First-principles data

1. TiN(001)/a-Al2O3/TiN(001) stack, IF2: HSE06 (remark: one small model of the interface; this method failed its lab check) electron Schottky barrier height at the metal/oxide interface 0.95 eV
2. pristine W(110), reaction HfCp(NMe2)3 → C11H22HfN3* + H* (by C-H scission; HfCp(NMe2)3 = (cyclopentadienyl)tris(dimethylamido)hafnium), 1.13 nm² periodic slab model: r²SCAN+rVV10 (remark: this method missed its lab check on barriers; crowded by its periodic images; the adsorbed molecule has a nearly broken bond) surface reaction barrier starting from the adsorbed state 0.95 eV
3. gas-phase ligand exchange Ru(EtCp)(dmpd) + AlH3 → RuH(EtCp) + AlH2(dmpd), dmpd: 2,4-dimethylpentadienyl: ωB97M-V//ωB97X-D3(BJ) (remark: not checked against measurements) 298 K reaction enthalpy 223.1 kJ/mol, ΔG_rxn (100 °C, 1 bar) 196.5 kJ/mol, ΔG_rxn (200 °C, 1 bar) 189.3 kJ/mol, ΔG_rxn (300 °C, 1 bar) 181.9 kJ/mol, ΔG_rxn (400 °C, 1 bar) 174.6 kJ/mol
4. Mo (space group Im-3m, cubic), unsupported (110) film with a thickness of 0.45 nm, made, number of atomic layers N = 2: PBEsol on rescaled r²SCAN geometries DOS at EF 0.983 states/(eV atom)
5. CH3N(CH3)CH2C(CH3)(O)O* + O* → CH3N(CH3)CHC(CH3)(O)O* + OH* step on the (111) surface of Cu: RPBE//rev-vdW-DF2 (remark: not checked against measurements) reaction energy E_rxn, non-interacting separate adsorbates 0.00 eV
6. amorphous HfSiO4, one N2 molecule: PBE0-D3(BJ) on r²SCAN+rVV10 geometries (remark: not checked against measurements; a learned potential made the glass; in some cells what the saddle joins is unconfirmed, or the top is approximate, as no saddle converged) median percolation barrier for permeation through 5 glass cells, each measured from the free gas 1.80 eV, median Ea for diffusion (highest transition state on the easiest route through the glass vs. the most stable site, n = 5 cells) 1.79 eV
7. isolated system of one neutral oxygen atom and one neutral krypton atom, pair energy minus the sum of the isolated-atom energies, lowest state found: scalar-relativistic ωB97M-V (remark: not checked against measurements) interatomic potential at 1.6 Å 1.838 eV, interatomic potential at 1.8 Å 1.211 eV, interatomic potential at 2 Å 1.218 eV, interatomic potential at 2.2 Å 0.563 eV, interatomic potential at 2.4 Å 0.240 eV, interatomic potential at 2.6 Å 0.087 eV
8. Au4Zr (space group Pnma, orthorhombic), after r2SCAN structural relaxation, unit cell with b < a < c: r²SCAN + Boltzmann transport with a constant mean free path (remark: not checked against measurements) orbital contribution to the transverse MR ratio (3-axis avg., B·λ = 100 T·nm) 2.0 %, orbital contribution to the transverse MR ratio (3-axis avg., B·λ = 1000 T·nm) 49 %, longitudinal orbital magnetoresistance Δρ/ρ at Bℓ = 100 T nm, averaged over three axes 1.1 %, longitudinal orbital magnetoresistance Δρ/ρ at Bℓ = 1000 T nm, averaged over three axes 20 %
9. the Σ97 (5 5 12)[1-10] symmetric tilt grain boundary in bcc Ta: PBEsol (remark: the same calculation in r2SCAN missed its lab check; may depend on the cell's size) grain boundary energy 0.951 J/m2
10. amorphous SiO2 bearing 4.1 OH groups per square nanometer, Cl atom (in AlCl2; bonded to Al) of the adsorbed product of the step O-H* + AlCl3 → O-AlCl2* + HCl, surface concentration Γ = 0.69 nm⁻²: HSE06 ΔSCF on r²SCAN+rVV10 geometries (remark: its lab check passed, but had no case like this; one small patch, and a learned potential made the glass; the surface is metastable, as it has a lower form; the product may have lower forms) Cl 2p3/2 core-level binding energy (CLBE, from the surface's pre-adsorption vacuum level, aligned to one measured peak) 204.71 eV
11. o-HfO2 (space group Pca21, orthorhombic), oxygen divacancy (V(O)–V(O)), most favourable atomic arrangement for each defect charge: HSE06 (remark: the pair may not be bound; a doubtful electronic state; a charge isn't stable at this strain; not checked against measurements) E_form(ε_biax = -2%) − E_form(ε_biax = 0), (001) plane, q = +2, EF = EV -15 meV
12. the reaction ScBr3* + AlCl2* → AlBrCl2* + ScBr2* on Al/Sc-terminated Al3Sc(111): RPBE//rev-vdW-DF2 (remark: the barrier may be too low, as DFT didn't follow the whole path; the top lies below the separated reactants or products) E_act vs. separately adsorbed reactants 0.76 eV
13. a free-standing (10-10) film of 6 cation layers cut from wurtzite (P63mc) AlN, in-plane lattice relaxed, with areas as cut, bare: r²SCAN+rVV10 (remark: not checked against measurements; the k-mesh can miss a band edge) VBM depth below the mean vacuum level of the two faces 5.82 eV, EA (average of both surfaces) 2.62 eV, calculated bandgap energy (counting any surface states) 3.2 eV
14. [Pt(H2O)4]²⁺ + C2H4NO2⁻ = [Pt(C2H4NO2)(H2O)2]⁺ + 2 H2O (aqueous), ligand, in any protonation state: glycinate: LC-ωPBE-D3(BJ)/SMD//B3LYP-D4 with no outer waters (remark: the same calculation in ωB97M-V/SMD missed its lab check; the method's mean absolute error on like measurements is 8.8 log units) lg K for complex formation at 25 °C 32.1
15. amorphous InGaZnO4 of low density (4.75 g/cm³), In atom (neighbours O at 2.05, 2.06, 2.19, 2.25 and 2.31 Å; nearest metal In at 3.20 Å; 2.76 Å from the defect) at interstitial H (charge +1; as a hydroxyl; nearest metals In at 2.8 Å, In at 2.8 Å, Ga at 2.8 Å, In at 2.9 Å and Ga at 2.9 Å): r²SCAN ΔSCF (remark: not checked against measurements; a learned potential made the glass; without the cell's charged background, about 0.2 eV higher per unit of positive charge) In 3d core-level shift (CLS) from the mean In binding energy in the pristine film 0.60 eV
16. wurtzite-type AlN with gadolinium substituted on 8.33% of the cation sites, (0001) growth plane, 0% biaxial strain, one quasi-random Al44Gd4N48 simulation cell, free of domain walls: r²SCAN+rVV10 (remark: this method missed its lab check) substrate-clamped piezoelectric constant d33,f in the out-of-plane direction 4.82 pm/V